First-principles data

Q: What does PBEsol ΔSCF on r²SCAN+rVV10 geometries give for an I atom (bonded to Si, and to Si of the surface) of intact adsorbed SiH2I2 on adsorbate-free Si(100) with buckled Si-Si dimers in a p(2×2) arrangement (coverage 0.85 per nm²) (remark: its lab check passed, but had no case like this; at best metastable, as a reacted form is lower)?
A: The I 3d5/2 BE (vs. E_vac of the adsorbate-free surface, one-point calibration to experiment) is 625.89 eV.

Task: estimate the HSE06 on r²SCAN geometries result for an O atom (bonded to 4 In; 3.82 Å from the defect) at interstitial H (charge -1; as a hydroxyl; nearest metals In at 2.7 Å, In at 2.8 Å, In at 2.8 Å, Ga at 2.9 Å and Zn at 3.3 Å) in amorphous In-Ga-Zn oxide (In:Ga:Zn = 3:1:2) (remark: such values missed their lab check; a learned potential made the glass; it may ionize in a larger cell; metals trap two of the electrons, and in HSE06 such forms are almost never as stable as charge +1).
Answer: C_Q (e²qQ/h) of ¹⁷O 2.21 MHz

Q: What does B3LYP-D4/C-PCM give for the third transition state in the aqueous cleavage of the Si-O bond of Si(OH)3-OB(OH)2 (a cluster model of borosilicate glass) by HF (3 further explicit waters, etchant at 1 mol/L, associative path; at this point: Si-O breaks)?
A: The d(Si–O) for the bond to the leaving group is 2.224 Å and the magnitude of the unstable-mode frequency is 116 cm-1.

Q: What does r2SCAN give for S substituting for Cu at the coincidence interface of Al-terminated θ-CuAl2(001) with O-terminated α-quartz SiO2(0001) (substituting on the most open Cu site, one solute atom per 1.08 nm², matched at 3:5 surface cells, rotated by 15°, SiO2 strained by 3.5% and -0.4%) (remark: not checked against measurements; an idealized interface, with no sites tried inside the SiO2; the partner has distorted; the solute relaxes over 1 Å off that site)?
A: The energy change on moving the solute from a substitutional site in bulk CuAl2 to the segregation site is -2.39 eV.

Task: estimate the RPBE//rev-vdW-DF2 result for H2(ads) on CO-precovered Mo(110) with a CO areal density of 12.5 × 10^14 cm⁻² (1.12 nm² cell) (remark: the same calculation in rev-vdW-DF2 missed its lab check on clean surfaces).
Answer: ΔE_ads (negative for stable adsorption) 0.00 eV

Q: What does ωB97M-V//ωB97X-D3(BJ) give for the gas-phase reaction SiHI2⁻ → SiHI + I⁻ (remark: not checked against measurements)?
A: The fragmentation energy at 0 K is 1.69 eV.

Task: estimate the r²SCAN-D4//ωB97X-D3(BJ) result for the reactant complex of the gas-phase ligand exchange AlH(CH3)2 + AlH3 → AlH2(CH3) + AlH2(CH3) (singlet) (remark: not checked against measurements).
Answer: H(298 K) − ΣH(free reactants, 298 K) -157.7 kJ/mol

Q: What does HSE06 on r²SCAN geometries give for an O atom (neighbours Ga at 1.88 Å (which has 4 O), Zn at 1.99 Å (5 O), Zn at 2.18 Å (4 O), In at 2.23 Å (6 O); 2.59 Å from the defect) at interstitial H (charge -1; as H on metal; nearest metals Zn at 1.7 Å, In at 2.1 Å, Zn at 2.3 Å, Ga at 2.6 Å and In at 3.2 Å) in non-crystalline In–Ga–Zn oxide with [In]:[Ga]:[Zn] = 1:1:2 (remark: such values missed their lab check; a learned potential made the glass; usually not the lowest form at this charge)?
A: The C_Q (e²qQ/h) of ¹⁷O is 3.02 MHz and the electric field gradient asymmetry parameter is 0.82.

Task: estimate the scalar-relativistic r²SCAN result for a pair of neutral He and Hg atoms in vacuum (lowest electronic state found, relative to the separate atoms) (remark: not checked against measurements).
Answer: interatomic potential energy U(r) at r = 0.1 Å 9736.5 eV, interatomic potential energy U(r) at r = 0.125 Å 6631.0 eV, interatomic potential energy U(r) at r = 0.15 Å 4715.9 eV, interatomic potential energy U(r) at r = 0.2 Å 2616.6 eV, interatomic potential energy U(r) at r = 0.25 Å 1610.3 eV and interatomic potential energy U(r) at r = 0.3 Å 1066.1 eV

Task: estimate the PBEsol result for the band of the antisymmetric Si-O stretch of O bonded to two Si (one mode per cell) at the reacting site after the step O-H* + SiMe2(NMe2)2 → O-SiMe2(NMe2)* + HNMe2 on α-cristobalite SiO2(101) with 4.9 single silanols per nm² (1.6 nm² cell) (remark: the product may have lower forms).
Answer: mean bond distance of the stretching bonds 1.631 Å

Task: estimate the PBEsol + dilute-defect thermodynamics result for tetragonal Re2Al (space group I4/mmm) (0.2 at.% excess Al) (remark: the same calculation in r2SCAN missed its lab check on diffusion in compounds).
Answer: effective activation energy for Al-vacancy-mediated diffusion in the basal plane at 300 °C (formation + migration) 7.06 eV, effective activation energy for diffusion in the basal plane via the Al antisite-vacancy pair at 300 °C (formation + migration) 3.65 eV and effective activation energy for diffusion in the basal plane via the Re antisite-vacancy pair at 300 °C (formation + migration) 9.82 eV

Q: What does DD-RSH-CAM give for P_i in α-Al2O3 (remark: a lower state may be missing; not converged with the cell's size; the host's gap may be too wide; this method missed its lab check)?
A: The (4+/3+) transition level above the valence band is 3.28 eV, the (4+/3+) transition level below the conduction band is 6.70 eV, the (3+/+) transition level above the valence band is 6.02 eV, the (3+/+) transition level below the conduction band is 3.96 eV, the (+/-) transition level above the valence band is 6.95 eV and the (+/-) transition level below the conduction band is 3.03 eV.

Q: What does HISS give for Va_O in tetragonal HfSiO4 (space group I4_1/amd) (net spin 0 μB at charge +2 and 1 μB at charge +1) (remark: one charge is never the lowest (negative U); such values missed their lab check)?
A: The Franck–Condon relaxation energy in charge state +2 after a vertical transition from charge state +1 is 2.88 eV and the Franck–Condon relaxation energy in charge state +1 after a vertical transition from charge state +2 is 2.22 eV.

Task: estimate the optB88-vdW//rev-vdW-DF2 result for the step Si2H6* + Br* → SiH3SiH2* + HBr* on the Si-terminated (112) facet of the tetragonal phase of MoSi2 (remark: the same calculation in rev-vdW-DF2 missed its lab check; a lower path, on which other bonds change too, may exist).
Answer: activation barrier from reactants adsorbed at infinite separation 1.34 eV

Q: What does r²SCAN+rVV10 give for a shorted SrRuO3(001)/BaTiO3(001)/SrRuO3(001) MFM stack (tetragonal P4mm ferroelectric, RuO2 electrode termination) (13 cation planes thick, ending in BaO, cubic perovskite SrRuO3 strained to fit the film, abrupt single-domain model, planes counted from the interface that the polarization points away from) (remark: not checked against measurements)?
A: The layer-resolved out-of-plane cation–anion polar shift (cation layer 7) is 0.04 Å, the layer-resolved out-of-plane cation–anion polar shift (cation layer 8) is 0.06 Å, the layer-resolved out-of-plane cation–anion polar shift (cation layer 9) is 0.04 Å, the layer-resolved out-of-plane cation–anion polar shift (cation layer 10) is 0.06 Å, the layer-resolved out-of-plane cation–anion polar shift (cation layer 11) is 0.04 Å and the layer-resolved out-of-plane cation–anion polar shift (cation layer 12) is 0.05 Å.

Task: estimate the PBEsol (partly with r²SCAN force constants) + T-matrix and Boltzmann transport result for Si_i in cubic InP (space group F-43m) (charge +2, no free-carrier scattering, 1e20 defects/cm³) (remark: the same calculation in r2SCAN missed its lab check on dopants that give free carriers; the defect's scattering is probably a little low).
Answer: mean phonon-defect scattering rate τ⁻¹ at a frequency of 0.5 THz 0.014 ns⁻¹, mean phonon-defect scattering rate τ⁻¹ at a frequency of 1 THz 1.1 ns⁻¹, mean phonon-defect scattering rate τ⁻¹ at a frequency of 1.5 THz 36 ns⁻¹, mean phonon-defect scattering rate τ⁻¹ at a frequency of 2 THz 85 ns⁻¹ and mean phonon-defect scattering rate τ⁻¹ at a frequency of 3 THz 290 ns⁻¹